First-principles data

Q: What does HSE06+SOC give for mobile electrons in orthorhombic Cs₂Te₃ (space group Cmc2₁)?
A: The Seebeck coefficient at 900 K and a carrier concentration of 1e+18 cm⁻³ is -560 μV K⁻¹, the Seebeck coefficient at 900 K and a carrier concentration of 1e+19 cm⁻³ is -387 μV K⁻¹, the Seebeck coefficient at 900 K and a carrier concentration of 1e+20 cm⁻³ is -198 μV K⁻¹ and the Seebeck coefficient at 900 K and a carrier concentration of 1e+21 cm⁻³ is -59 μV K⁻¹.

Q: What does HSE06+SOC give for mobile electrons in pyrite-type platinum diphosphide (space group Pa3̄)?
A: The Seebeck coefficient at 900 K and a carrier concentration of 1e+18 cm⁻³ is -778 μV K⁻¹, the Seebeck coefficient at 900 K and a carrier concentration of 1e+19 cm⁻³ is -580 μV K⁻¹, the Seebeck coefficient at 900 K and a carrier concentration of 1e+20 cm⁻³ is -386 μV K⁻¹ and the Seebeck coefficient at 900 K and a carrier concentration of 1e+21 cm⁻³ is -212 μV K⁻¹.